[HSE06 on r²SCAN geometries] amorphous InGaZnO4, H atom (neighbours In at 1.81 Å (which has 4 O), In at 1.98 Å (3 O); nearest O at 2.94 and 3.11 Å) at an O vacancy holding one H (charge 0; as H on metal; the missing O was bonded to 2 In and 1 Zn; nearest metals In at 1.9 Å, In at 2.2 Å, Zn at 2.4 Å, Ga at 3.4 Å and Ga at 3.6 Å) (remark: a learned potential made the glass; it may ionize in a larger cell; this form is never the stable one in HSE06): integrated s spin density within the atom's PAW sphere = 0.008 electrons